Calculated properties

Li2AlNbO4 [P6_3/mmc, No. 194] | r2SCAN | formation energy: -2.78 eV per atom
Ba3Al2Bi4 [C2/c, No. 15] | HSE06 | formation energy: -0.74 eV per atom
MgAl2HfN4 [Pc, No. 7] | r2SCAN | electronic permittivity: 4.81 | lowest optical vibration at Γ: 117 cm⁻¹ | highest vibration at Γ, with the longitudinal shift: 848 cm⁻¹ | mean frequency of the polar vibrations: 536 cm⁻¹
MgSn3Sb3Te [Pm-3m, No. 221] | r²SCAN+rVV10 | formation energy: -0.08 eV per atom